monoclinic HfO₂ (P2₁/c), vanadium at the hafnium position, charge -2, spin 3/2, about C1 symmetry / r2SCAN on HSE06 geometries / spin population summed over all Hf atoms: 0.09 electrons / spin population summed over all O atoms: 0.27 electrons / spin population summed over all V atoms: 2.64 electrons